Computed values

Compound & Symmetry & Theory & Remark & Result \\
\hline
LiNi4O5 & C2/m & r²SCAN & - & largest atomic moment 1.58 μB; magnetisation 0.00 T; size of the spin polarisation at Fermi level 0.00 %; lead of parallel spins over the best other order -49 meV per magnetic atom \\
PbCoSiO4 & Cc & r2SCAN+U & - & largest atomic moment 2.50 μB; magnetisation 0.00 T; lead of parallel spins over the best other order -2 meV per magnetic atom \\
hexagonal NiSc4N3 & P6_3/mmc, hexagonal & r²SCAN & the magnetic order is undecided & largest atomic moment 0.23 μB; magnetisation 0.00 T; size of the spin polarisation at Fermi level 0.00 %; lead of parallel spins over the best other order -2 meV per magnetic atom \\
orthorhombic MgInMoF6 & Imma, orthorhombic & r2SCAN+U & - & largest atomic moment 1.75 μB; magnetisation 0.00 T; lead of parallel spins over the best other order -1 meV per magnetic atom \\